Simulation summary

crystal  symmetry  case  method  remark  electron affinity [eV]
SrLaAuSTe2  Cmcm  (010) surface, 21.6 Å film  TM  -  2.87
Cd2OSe  Pnma  (100) facet, 6.0 Å film  r2SCAN  -  4.37
CuGa2AsSe2  Cmc21  (010) surface, 3.4 Å film  PBEsol  -  3.67
BaSn2Te3  P-1  (010) facet, 7.0 Å film  r2SCAN  -  4.58
CsK2Cl3  Immm  (010) facet, 13.1 Å film  HSE12  -  0.80
SrI2  R-3m  sheet, 2 layers  mBEEF  -  2.47
SnMoS3Se  C2/m  nanosheet, 1 layer  HISS  doubtful  6.09
Ba6PtS5  C2/m  (010) surface, 6.7 Å film  r2SCAN  -  2.45
GaAl4N2As3  R3m  (11-20) facet, 7.3 Å film  vdW-DF3-opt2  doubtful: the cells may differ in a second way, such as a distortion that only some of them made, so their differences needn't come from the stated change  3.88
EuH2  Pnma  (010) surface, 5.4 Å film  HSE06  -  1.10
PdSe6I2  P-1  nanosheet, 4 layers  r²SCAN+D3(BJ)-ATM  -  4.80
Na6MgSn2  C2/m  (001) facet, 9.2 Å film  r²SCAN+SOC  -  2.61